When gaseous CoH2F (name: fluorodihydridocobalt) is calculated with CCSD(T)//ωB97X-D3(BJ) (remark: not checked against measurements; a structure keeps a stray imaginary mode; not a one-electron transition, so may not be a spectrum's first strong band), the vertical electron detachment energy of the anion is 3.39 eV.
We ran ωB97M-V//ωB97X-D3(BJ) on gaseous RhF2(NH2) (name: amidodifluororhodium) (remark: not checked against measurements) and found that its vertical electron detachment energy of the anion is 3.19 eV.
We ran ωB97M-V//ωB97X-D3(BJ) on gaseous n-C3F7OCF=CF2 (name: perfluoro(propyl vinyl ether)) (remark: not checked against measurements; spin-contaminated) and found that its vertical electron detachment energy of the anion is 2.41 eV.
We ran CCSD(T)//ωB97X-D3(BJ) on gaseous Si(vinyl)F3 (name: trifluoro(vinyl)silane) (remark: not checked against measurements; the ion is at best metastable) and found that its vertical electron detachment energy of the anion is 0.21 eV.
When gaseous (CF3)2C=CH2 (name: hexafluoroisobutene) is calculated with ωB97M-V//ωB97X-D3(BJ) (remark: not checked against measurements), the vertical electron detachment energy of the anion is 0.96 eV.
When gaseous CoCl(NH2) (name: amidochlorocobalt) is calculated with B2GP-PLYP-D3(BJ)//ωB97X-D3(BJ) (remark: not checked against measurements; spin-contaminated), the vertical electron detachment energy of the anion is 1.77 eV.
We ran r2SCAN-D4//ωB97X-D3(BJ) on gaseous CrBr2 (name: chromium dibromide) (remark: not checked against measurements; an electronic state is unsure) and found that its vertical electron detachment energy of the anion is 2.90 eV.
We ran ωB97M-V//ωB97X-D3(BJ) on gaseous Re(OH)2 (name: dihydroxorhenium) (remark: not checked against measurements) and found that its vertical electron detachment energy of the anion is 1.79 eV.